Computed values

Compound; Space group; System; experiment; Theory; Remark; Formation energy [eV/atom]
HfO2; Pca21; -; HfO2 (monoclinic, P21/c): formation enthalpy = -1144.7 kJ/mol (298 K); rSCAN; doubtful: it includes the strain energy of another functional's geometry; -3.92
BiSbSeTe2; C2/m; -; -; MACE-MPA-0+D3(BJ) (machine-learned potential); -; -0.27
Sr2ZrNbO6; Fm-3m; -; -; vdW-DF; doubtful: it includes the strain energy of another functional's geometry; -3.28
CsRbSnClI5; Imm2; -; -; AM05; -; -1.06
InAlO3; R3c; -; -; PBE; doubtful: it includes the strain energy of another functional's geometry; -2.19
alpha-AlF3; -; -; formation enthalpy = -1504 kJ/mol (298 K); PET-MAD-S 1.6 (machine-learned potential); -; -3.88
AuAl; P21/m; -; AuAl (phase not stated): formation enthalpy = -77.4 kJ/mol (assumed ordered); LDA; doubtful: it includes the strain energy of another functional's geometry; -0.46
Ta2NbVN4; P3m1; -; -; PBEsol; -; -1.24
Al3Ge; P63/mmc; -; -; LDA; -; 0.10
SrB4S7; Pmn21; -; -; MACE-MPA-0 (machine-learned potential); -; -0.72
SnMgO2; P21/m; -; -; LDA; doubtful: it includes the strain energy of another functional's geometry; -2.07
CsRbSnBr4Cl2; I-4m2; -; -; TPSS; doubtful: it includes the strain energy of another functional's geometry; -1.43
PbCa2F6; P-3m1; -; -; PBEsol+D3(BJ); doubtful: it includes the strain energy of another functional's geometry; -3.60
YLuAl2O6; R32; -; -; PBEsol; doubtful; -3.45
Pt4Se3S5; -; sheet; -; SevenNet-l3i5 (machine-learned potential); -; -0.36
Li2ZnCdP2; P-4m2; -; -; PBEsol; doubtful: it includes the strain energy of another functional's geometry; -0.49